W diffusion along the Σ13 (31-40)[0001] symmetric tilt grain boundary in hcp Ru by PBEsol (remark: the same calculation in r2SCAN missed its lab check) → segregation energy from the Ru lattice interior, most stable bulk site as reference (negative = stable segregation) -0.32 eV